Simulation summary

Crystal  Space group  Theory  Remark  Result
Cu2HgGeTe2Se2  C2  DFT-r2SCAN  without scattering by electrons  lattice contribution to the thermal conductivity at room temperature, maximized over direction (Boltzmann equation, r2SCAN functional) 2.01 W/(m K); r2SCAN-BTE orientationally averaged lattice thermal conductivity at room temperature in the isotopically pure limit 1.89 W/(m K); BTE-calculated LTC along the a axis at room temperature using r2SCAN 1.84 W/(m K); κ_ph(300 K) parallel to b from the Peierls–Boltzmann equation at the r²SCAN level 2.01 W/(m K); κ_L along c at room temperature (r2SCAN-BTE) 1.96 W/(m K)
Ni₅Os₂  C2/c  Meep, on r2SCAN  -  wire-grid PER at 248 nm 22.0 dB; wire-grid polarizer transmittance at 248 nm 51 %
Cu₂SiSe₃ (010)  Cc  r2SCAN+rVV10  -  E_surf 0.54 J/m2
Na₆HgBi₅  Cmmm  DFT-r2SCAN  -  cell volume per atom 27.8 Å^3/atom